First-principles data

Crystal  Space group  System  Theory  Result
TaNiS5 (tantalum nickel sulfide)  Cmcm, no. 63  -  r2SCAN+rVV10  Bader volume averaged over Ni sites 9.1 Å³; Bader volume averaged over Ta sites 11.0 Å³; Bader volume averaged over S sites 21.9 Å³
Sr2Pd12P7 (strontium palladium phosphide)  P-3, no. 147  -  r2SCAN meta-GGA  electric field gradient V_zz at Sr -0.48 ×10²¹ V/m²; η of the EFG at Sr 0.00; magnitude of the Sr quadrupole coupling constant 3.51 MHz; highest Sr NQR frequency 0.585 MHz
KAu3Si2 (potassium gold silicide)  C2/m, no. 12  -  r2SCAN meta-GGA  wavelength of the reflectance dip 440 nm; dip reflectance 41 %
Ba3Ga2Sn7 intermetallic  P2/m, no. 10  -  r2SCAN meta-GGA  D(E_F) with spin-orbit interaction 0.45 per eV per atom
FeNi2Ir3  C2/m  -  r2SCAN meta-GGA  plasma frequency 5.04 eV; square root of the mean-square Fermi velocity 3.79 ×10⁵ m/s; bulk resistivity × electron mean free path 8.55 ×10⁻¹⁶ Ω m²; lowest plasma frequency ω_p 3.33 eV; largest principal plasma frequency 6.30 eV; ρλ product along the best axis 5.84 ×10⁻¹⁶ Ω m²
Br1 Mg2 P1  R-3m, no. 166  -  r2SCAN meta-GGA  mean atomic volume 21.6 Å³/atom
IrPd5Al6 intermetallic  Immm, no. 71  193Ir Mössbauer spectroscopy  r2SCAN meta-GGA  isomeric shift of iridium referred to Ir metal -0.05 mm/s
BaSrNi  P21/m  -  r2SCAN+rVV10  electronic DOS at the Fermi energy 0.67 per eV per atom